Computed values

With MACE-MPA-0 (machine-learned potential), we obtain for Ta2W3 (R-3m) (uniaxial [0001] strain of -4.5%) an energy relative to the unstrained cell of 33.58 meV/atom and a uniaxial stress, positive in tension of -15.10 GPa.
With GFN1-xTB (tight binding), we obtain for PtNi3Si4 (Cmc21) (+0.75% shear strain between [100] and [010]) (remark: doubtful: it relaxed to a cell whose proportions differ from the given one's by over 8%) an energy relative to the unstrained cell of 0.046 meV/atom and a shear stress of 0.156 GPa.